Calculated properties

Compound & Space group & Method & Result \\
\hline
L10 FeNi & P4/mmm, tetragonal & r²SCAN & ħω_p (intraband, unscreened) 7.31 eV; lowest of the three principal unscreened plasma energies 7.15 eV; lowest plasmon frequency 12.02 eV; negative of the ratio of the real to the imaginary part of the permittivity at 633 nm 0.13; total solar absorptance of an opaque surface 35 %; visible light transmittance of a 10 nm film 17 % \\
Yb$_3$Ag$_2$ & P4/mbm, tetragonal & r²SCAN & ħω_p (intraband, unscreened) 2.60 eV; lowest of the three principal unscreened plasma energies 2.47 eV; lowest plasmon frequency 8.47 eV; negative of the ratio of the real to the imaginary part of the permittivity at 633 nm 0.83; total solar absorptance of an opaque surface 30 %; visible light transmittance of a 10 nm film 33 % \\
BaCaInGa & F-43m & r²SCAN & ħω_p (intraband, unscreened) 3.86 eV; lowest plasmon frequency 9.95 eV; negative of the ratio of the real to the imaginary part of the permittivity at 633 nm 0.66; total solar absorptance of an opaque surface 33 %; visible light transmittance of a 10 nm film 33 %; average interband dielectric loss factor ε″ over the 800–2500 nm band 28 \\
W2MoAl4Ge2 & C2 & r²SCAN & ħω_p (intraband, unscreened) 2.70 eV; lowest of the three principal unscreened plasma energies 2.15 eV; lowest plasmon frequency 20.07 eV; total solar absorptance of an opaque surface 54 %; visible light transmittance of a 10 nm film 28 %; width of the photon-energy range with hyperbolic dispersion 0.00 eV \\
Mg$_3$Ni$_2$Ir$_3$B & P-62m, hexagonal & r²SCAN & ħω_p (intraband, unscreened) 4.12 eV; lowest of the three principal unscreened plasma energies 3.22 eV; lowest plasmon frequency 19.14 eV; negative of the ratio of the real to the imaginary part of the permittivity at 633 nm 0.01; total solar absorptance of an opaque surface 40 %; visible light transmittance of a 10 nm film 24 % \\
TiV$_3$Fe$_4$ & P4/mmm, tetragonal & r²SCAN & ħω_p (intraband, unscreened) 4.59 eV; lowest of the three principal unscreened plasma energies 4.12 eV; lowest plasmon frequency 15.91 eV; total solar absorptance of an opaque surface 42 %; visible light transmittance of a 10 nm film 25 %; width of the photon-energy range with hyperbolic dispersion 0.00 eV \\
Zr$_2$Ni$_2$As$_3$ & C2/m, monoclinic & r²SCAN & ħω_p (intraband, unscreened) 2.41 eV; lowest of the three principal unscreened plasma energies 2.17 eV; lowest plasmon frequency 19.02 eV; total solar absorptance of an opaque surface 47 %; visible light transmittance of a 10 nm film 27 %; width of the photon-energy range with hyperbolic dispersion 0.00 eV \\
SrScSi$_4$ & Pbam, orthorhombic & r²SCAN & ħω_p (intraband, unscreened) 2.95 eV; lowest of the three principal unscreened plasma energies 2.28 eV; lowest plasmon frequency 14.85 eV; negative of the ratio of the real to the imaginary part of the permittivity at 633 nm 0.33; total solar absorptance of an opaque surface 39 %; visible light transmittance of a 10 nm film 31 % \\
CaLa$_2$Au$_6$ & P6/mmm, hexagonal & r²SCAN & ħω_p (intraband, unscreened) 4.59 eV; lowest of the three principal unscreened plasma energies 3.80 eV; lowest plasmon frequency 11.25 eV; negative of the ratio of the real to the imaginary part of the permittivity at 633 nm 0.70; total solar absorptance of an opaque surface 40 %; visible light transmittance of a 10 nm film 45 % \\
V6CoAl & Pm-3 & r²SCAN & ħω_p (intraband, unscreened) 3.02 eV; lowest plasmon frequency 19.30 eV; negative of the ratio of the real to the imaginary part of the permittivity at 633 nm 0.29; total solar absorptance of an opaque surface 32 %; visible light transmittance of a 10 nm film 14 %; average interband dielectric loss factor ε″ over the 800–2500 nm band 66 \\
La$_6$InGa & P4/mmm, tetragonal & r²SCAN & ħω_p (intraband, unscreened) 3.61 eV; lowest plasmon frequency 9.90 eV; negative of the ratio of the real to the imaginary part of the permittivity at 633 nm 0.43; total solar absorptance of an opaque surface 33 %; visible light transmittance of a 10 nm film 19 %; width of the photon-energy range with hyperbolic dispersion 0.00 eV \\
TmZnGa & P6$_3$/mmc, hexagonal & r²SCAN & ħω_p (intraband, unscreened) 4.25 eV; lowest of the three principal unscreened plasma energies 2.94 eV; lowest plasmon frequency 14.29 eV; negative of the ratio of the real to the imaginary part of the permittivity at 633 nm 0.47; total solar absorptance of an opaque surface 42 %; visible light transmittance of a 10 nm film 38 % \\
Y$_4$Ir$_7$Ga$_6$ & Im-3m, cubic & r²SCAN & ħω_p (intraband, unscreened) 2.99 eV; lowest plasmon frequency 14.45 eV; total solar absorptance of an opaque surface 46 %; visible light transmittance of a 10 nm film 25 %; average interband dielectric loss factor ε″ over the 800–2500 nm band 41 \\
NbIr & P21/m & r²SCAN & ħω_p (intraband, unscreened) 5.62 eV; lowest of the three principal unscreened plasma energies 4.05 eV; lowest plasmon frequency 13.53 eV; total solar absorptance of an opaque surface 40 %; visible light transmittance of a 10 nm film 17 %; width of the photon-energy range with hyperbolic dispersion 0.00 eV \\
Cu$_2$AlS$_3$ & Cc, monoclinic & r²SCAN & ħω_p (intraband, unscreened) 2.50 eV; lowest of the three principal unscreened plasma energies 2.12 eV; lowest plasmon frequency 1.67 eV; photon-energy span of the clear window above the plasmon 0.00 eV; total solar absorptance of an opaque surface 70 %; visible light transmittance of a 10 nm film 89 % \\
PtSiBi & C2/m & r²SCAN & ħω_p (intraband, unscreened) 4.87 eV; lowest of the three principal unscreened plasma energies 4.17 eV; lowest plasmon frequency 17.80 eV; total solar absorptance of an opaque surface 41 %; visible light transmittance of a 10 nm film 18 %; width of the photon-energy range with hyperbolic dispersion 0.00 eV \\